Calculated properties

At the r2SCAN+rVV10 level, RbScSnTe3 (P21/m) shows an average Bader charge of Rb of 0.80 e, an average Bader charge of Sc of 1.71 e, an average Bader charge of Sn of 0.49 e and an average Bader charge of Te of -1.00 e. At the DFT-r2SCAN level, Y3NiAg2In3 (P-62m) shows an ε″ (interband, 0.5 eV) of 33, an ε″ (interband, 0.75 eV) of 39, an ε″ (interband, 1 eV) of 27, an ε″ (interband, 1.25 eV) of 23, an ε″ (interband, 1.5 eV) of 27 and an ε″ (interband, 2 eV) of 19. At the DFT-r2SCAN level, NiAuZn6 (C2/m) shows a reflectance at 450 nm of 63 %, a reflectance at 550 nm of 58 %, a reflectance at 633 nm of 65 % and a reflectance at 650 nm of 66 %. At the DFT-r2SCAN level, NiIr2Zn3 (Cmmm) shows an intraband plasma frequency of 5.73 eV, a Fermi velocity vF (rms) of 6.52 ×10⁵ m/s, a ρλ of 10.6 ×10⁻¹⁶ Ω m², a ħω_p,min of 5.28 eV, a maximum Drude plasma frequency of 6.00 eV and a product of resistivity and electron mean free path along the most favourable axis of 9.78 ×10⁻¹⁶ Ω m². According to DFT-r2SCAN, Cu4AuZn4 (I4/mmm) has a formation enthalpy of -0.10 eV atom⁻¹. According to DFT-r2SCAN, Ca3Ga2Al3 (P6_3/mmc) has a G of 34.5 GPa, a modulus of elasticity in tension of 84.9 GPa, a Poisson's ratio (μ) of 0.23, a ρ of 3.13 g/cm3, a K of 52.6 GPa and a universal anisotropy of 0.16. According to r2SCAN+U, CaBiCrO5 (P2_1/c) has a size of the Bi NMR quadrupolar coupling CQ of 648 MHz, a Bi NQR frequency ν_NQR (highest line) of 107 MHz, a principal component of the electric field gradient at the chromium site of 7.33 ×10²¹ V/m², a Cr quadrupolar asymmetry parameter ηQ of 0.65, a size of the Cr NMR quadrupolar coupling CQ of 26.6 MHz and a Cr NQR frequency ν_NQR (highest line) of 14.2 MHz. At the DFT-r2SCAN level, Ti5VMn4 (P4/mmm) shows a net magnetic moment μ of 0.21 Bohr magnetons per atom. At the DFT-r2SCAN level, Cu2NiInS4 (I-42m) shows a size of the Ni NMR quadrupolar coupling CQ of 5.88 MHz, a Ni NQR frequency ν_NQR (highest line) of 2.94 MHz, a principal component of the electric field gradient at the indium site of 2.81 ×10²¹ V/m², an In quadrupolar asymmetry parameter ηQ of 0.00, a size of the In NMR quadrupolar coupling CQ of 52.5 MHz and an In NQR frequency ν_NQR (highest line) of 8.74 MHz. At the r2SCAN+rVV10 level, Cs2InSn2Br7 (I4/mmm) shows an electron effective mass of 0.27 m_e. At the DFT-r2SCAN level, Hf7ZrO16 (P1) shows an elastic stiffness C44 of 114 GPa, an elastic stiffness C55 of 113 GPa, an elastic stiffness C66 of 139 GPa, an elastic stiffness C14 of 0.1 GPa, an elastic stiffness C15 of -0.1 GPa and an elastic stiffness C16 of 1.5 GPa. At the DFT-HSE06 level, Li8HfO6 (R-3) shows a calculated band gap of 7.14 eV.